Crystal  Space group  Case  Theory  Remark  Result  lab value
trigonal In3GaTe2Se2  P3m1  Ge(In) center (next to 1 In and 3 Te), 1 in 12  r²SCAN+rVV10  doubtful: it includes the strain energy of another functional's geometry  substitutional energy 1.43 eV  -
(111) cubic Al3Ag surface  Pm-3m  18.8 Å film  RPBE+D3  doubtful: it includes the strain energy of another functional's geometry  specific surface energy 0.92 J m-2  -
LuThAl6  P-6m2  neutral B interstitial, 24-atom cell, from the pure elements  r²SCAN  -  defect formation enthalpy ΔHf 1.19 eV  -
(110) half-Heusler LiCdAs surface  F-43m  4.5 Å film  PBEsol+D3(BJ)  -  EA 3.37 eV  -
tetragonal MnCo  P4/mmm  -  PET-OMat-S (machine-learned potential)  -  Hill-averaged shear modulus GH 121.7 GPa; Hill-averaged Young's modulus 290.0 GPa; Voigt-Reuss-Hill Poisson ratio ν_VRH 0.191; speed of sound (longitudinal, polycrystalline) 5.998 km s⁻¹; transverse sound velocity vt of the polycrystalline aggregate 3.706 km s⁻¹; Debye characteristic temperature from elastic data 552.8 K  -
4H-SnSe2  P63mc  sheet, 5 layers  HSE06@PBE  doubtful  EA 5.28 eV  SnSe2 (P-3m1): electron affinity 5.18 eV (n-type)
IrCoGeSi  P21  (001) surface, 4.8 Å film  MACE-MPA-0 (machine-learned potential)  -  specific surface energy 1.18 J m-2  -
orthorhombic Hf2SnSiO8  Pmm2  -  r²SCAN  doubtful: it includes the strain energy of another functional's geometry  enthalpy of mixing ΔH_mix from the Pmma end members HfSiO4 and HfSnO4 0.706 meV/atom  -